Simulation summary

r2SCAN meta-GGA run on orthorhombic Zr2N2Te (Immm), +2% biaxial strain in the (001) plane finished: 50th-percentile optical transition energy = 4.203 eV, energy relative to the unstrained structure = 11.86 meV atom⁻¹, mean biaxial stress (tension positive) = 4.841 GPa
SevenNet-l3i5 (machine-learned potential) run on Ag3HfH7 (Fmm2) (remark: doubtful: it relaxed to a cell whose proportions differ from the given one's by over 8%) finished: lowest zone-centre optic mode frequency (negative when imaginary) = -442.9 cm^-1
DFT (PBEsol) run on Hf4Mo3 (C2/m) finished: mean density of states in a window of roughly ±0.2 eV centred on EF = 1.121 states/eV per atom
HSE06 hybrid DFT run on trigonal U2PN2 (P-3m1) finished: mean density of states in a window of roughly ±0.2 eV centred on EF = 0.319 states/eV per atom, spin polarization ratio near the Fermi energy = 100 %, maximum local spin moment = 1.293 Bohr magnetons; vs experimental value: ordered moment 1.7 μB (for U, 4.2 K)